## orthorhombic ReTlO4 [Pnma, orthorhombic]
HSE06 results
calculated least direct gap: 4.69 eV

## trigonal KRbTeO3 [P-3, trigonal]
HSE06 results
calculated least direct gap: 4.93 eV

## monoclinic Sr4Zr3C10N20 [Pc, monoclinic]
HSE06 results
calculated least direct gap: 3.40 eV

## orthorhombic TiLi3O3F [Pmn21, orthorhombic]
HSE06 results
calculated least direct gap: 6.57 eV

## MgHgO2 [R-3m]
HSE06 results
calculated least direct gap: 3.65 eV

## orthorhombic Cu2HoLiCl6 [Pmn21, orthorhombic]
HSE06 results
remark: 4f levels left out
calculated least direct gap: 4.54 eV

## HgBr2 [I-42d]
HSE06+D3 results
calculated least direct gap: 2.63 eV
density: 6.24 g/cm³
energy above competing phases: 28 meV/atom
measured: HgBr2 (Cmc21): band gap = 3.6 eV, density = 6.05 g/cm³ (298 K)

## monoclinic NiCs2Se4 [C2/m, monoclinic]
HSE06 results
calculated least direct gap: 1.88 eV